Calculations on Sc at the Ta position in Al4TaTi [Amm2, No. 38] (substituted fraction x = 1/6) with r2SCAN yield a DOS near EF (about ±0.4 eV) of 0.397 states/eV per atom.
Calculations on Cd4RbAs3 [C2/m, No. 12] with PBE yield a DOS near EF (about ±0.4 eV) of 0.071 states/eV per atom.
Calculations on Sn2Cu3Ag3 [Pmm2, No. 25] ((100) biaxial strain ε∥ = -0.75%, ordered-cell indexing) with LDA yield a DOS near EF (about ±0.4 eV) of 0.258 states/eV per atom.
With LDA, we obtain for TiCo3N [Pm-3m] a DOS near EF (about ±0.4 eV) of 1.179 states/eV per atom, a spin polarization near EF of -8.21 % and a largest atomic spin magnetic moment of 0.635 μ_B.